DFT results

PBEsol predicts that cubic Ru3Al (Fm-3m) (fixed Fe3Al cell) has a wavenumber of the lowest-lying optical phonon at the Brillouin zone centre (negative if imaginary) of 297.1 cm^-1.

MACE-MPA-0 (machine-learned potential) predicts that rutile SnO2 (P42/mnm) (at 4.5 GPa) has a wavenumber of the lowest-lying optical phonon at the Brillouin zone centre (negative if imaginary) of 92.10 cm^-1.